{"compound": "Sb at the symmetric Σ7 [-111] tilt grain boundary on the (321) plane in bcc Mo", "system": "solute concentration at the boundary of 1 atom/0.93 nm²", "method": "r2SCAN meta-GGA", "remark": "this method missed its lab check", "E_seg,min (from a bulk Mo substitutional site, negative if bound) [eV]": -0.97}
{"compound": "Cr segregant at the Ta-terminated Mo(110)/WC-type TaN(0001) coincidence interface", "system": "substituting on the most compressed Mo site, one solute atom per 1.05 nm², matched at 15:14 surface cells, rotated by 0.4°, TaN strained by 1.4% and -0.7%", "method": "r2SCAN meta-GGA", "remark": "not checked against measurements; an idealized interface, with no sites tried inside the TaN", "E_seg vs. substitutional solute in bulk Mo (E_seg < 0: segregation favored) [eV]": 0.04}